Computed values

crystal & space group & system & method & remark & ΔE$_{f}$ [eV] \\
\hline
Co1 F5 Y1 & C2/c, no. 15 & neutral Co on the Y site (CoY), pure-element reservoirs, 28-atom supercell & LDA & - & 10.08 \\
HgZn3SSe3 & P1 & neutral Se interstitial, 32-atom cell, from the pure elements & LDA & doubtful: it includes the strain energy of another functional's geometry & 1.42 \\
Hg2 S1 Se1 & I$\bar{4}$2d, no. 122 & neutral S vacancy (VS), pure-element reservoirs, 32-atom supercell & vdW-DF2 & doubtful: it includes the strain energy of another functional's geometry & -0.20 \\
haydeeite (MgH$_{6}$Cu$_{3}$O$_{6}$Cl$_{2}$) & - & neutral Li at an interstitial site (Li$_{\mathrm{i}}$), pure-element reservoirs, 36-atom supercell & HSE06 & doubtful: it includes the strain energy of another functional's geometry & -0.78 \\
Hf1 S8 Sn2 Zr1 & P2/m, no. 10 & neutral Sn vacancy (VSn) (site 2 of 2), pure-element reservoirs, 24-atom supercell & HSE06+D3(BJ) & doubtful: it includes the strain energy of another functional's geometry & 4.98 \\
Al8 Mn4 Sc1 & I4/mmm, no. 139 & neutral Al vacancy (VAl) (14-fold site), pure-element reservoirs, 26-atom supercell & SevenNet-0 (machine-learned potential) & - & 1.33 \\
CaMg8Al4 & C2/m & neutral Ca-on-Al antisite, 26-atom cell, from the pure elements & r2SCAN & - & 1.09 \\
Pt1 Si2 Y1 & P2$_{1}$/m, no. 11 & neutral Si vacancy (VSi) (4-fold site), pure-element reservoirs, 32-atom supercell & r²SCAN+SOC & - & 1.45 \\
Al1 Au4 Mg1 Sc2 & R$\bar{3}$m, no. 166 & neutral Mg vacancy (VMg), pure-element reservoirs, 32-atom supercell & PBEsol & - & 1.96 \\
Co2 Ga2 Sn1 & P$\bar{3}$m1, no. 164 & neutral Ga vacancy (VGa), pure-element reservoirs, 30-atom supercell & PBEsol & - & 2.34 \\
Pb1 Rb2 S4 Th1 & P2/m, no. 10 & neutral Pb on the Th site (PbTh), pure-element reservoirs, 32-atom supercell & GAM & doubtful: it includes the strain energy of another functional's geometry & 5.98 \\
Mo1 Nb1 Se4 & - & neutral Nb vacancy (VNb) in a sheet, pure-element reservoirs, 36-atom supercell & rMS-RPBEl & doubtful: it includes the strain energy of another functional's geometry & 5.18 \\
In2Al2PAs3 & P3m1 & neutral As-on-In antisite (site 2 of 2), 32-atom cell, from the pure elements & HSE06 & - & 1.85 \\
Ge3 Ni5 & P6$_{3}$/mcm, no. 193 & neutral Ni self-interstitial (Ni$_{\mathrm{i}}$), 32-atom host supercell, Ni-rich regime & MS-B86bl & doubtful: it includes the strain energy of another functional's geometry & -0.18 \\
Ti2Al5 & P-1 & neutral Al vacancy (site 1 of 3), 28-atom cell, Al-rich & PET-OMat-S (machine-learned potential) & - & 1.45 \\
As1 B2 P1 & Cm, no. 8 & neutral As on the P site (AsP), +1.2% equibiaxial strain in (10$\bar{1}$0) ∥ cubic {211}, supercell size: 36 atoms, pure elemental reservoirs & PBEsol & - & 0.69 \\
Cd1 Hg1 Se2 & I$\bar{4}$2d, no. 122 & neutral Cd self-interstitial (Cd$_{\mathrm{i}}$), pure-element reservoirs, 32-atom supercell & vdW-DF & doubtful: it includes the strain energy of another functional's geometry & 1.58 \\
As6 Mo3 Nb1 & Cm, no. 8 & neutral Nb on the As site (NbAs) (site 6 of 6), pure-element reservoirs, 30-atom supercell & TM & doubtful: it includes the strain energy of another functional's geometry & 2.19 \\
Al2 B3 Ga2 P7 & Cm, no. 8 & neutral Ga on the Al site (GaAl) (site 1 of 2), pure-element reservoirs, 42-atom supercell & WC & doubtful: it includes the strain energy of another functional's geometry & 0.42 \\
Al1 Ga6 Sb7 & Cm, no. 8 & neutral Sb vacancy (VSb) (site 2 of 7), pure-element reservoirs, 42-atom supercell & SG4 & doubtful & 2.41 \\
Ru6 Ta1 Ti1 & P4/mmm, no. 123 & neutral Ru vacancy (VRu) (next to 8 Ru, 2 Ta and 2 Ti), pure-element reservoirs, 32-atom supercell & r2SCAN & - & 2.03 \\
Cd1 Hg1 S1 Se1 & P3m1, no. 156 & neutral Se vacancy (VSe) (site 2 of 3), pure-element reservoirs, 36-atom supercell & r2SCAN & - & 1.71 \\
C2 In1 Nb4 O1 & P$\bar{6}$m2, no. 187 & neutral Nb vacancy (VNb) (6-fold site), pure-element reservoirs, 32-atom supercell & PET-OMat-S (machine-learned potential) & - & 1.15 \\
Al1 Au2 La2 & P4/mbm, no. 127 & neutral Al vacancy (VAl), pure-element reservoirs, 30-atom supercell & SevenNet-0 (machine-learned potential) & doubtful: it relaxed to a cell whose proportions differ from the given one's by over 8% & 0.87 \\